crystal & space group & case & method & result \\
\hline
GeSSe & - & sheet, +1% biaxial strain in its plane & PBE+D3(BJ) & ΔE vs. the undeformed cell 2.346 meV/atom; mean normal membrane stress (tension positive) 1.029 N/m \\
SnSi7C8 & Cm & +0.5% biaxial strain in the (001) plane & MACE-MPA-0+D3(BJ) (machine-learned potential) & ΔE vs. the undeformed cell 0.858 meV/atom; mean in-plane stress σ_∥ (positive = tensile) 2.501 GPa \\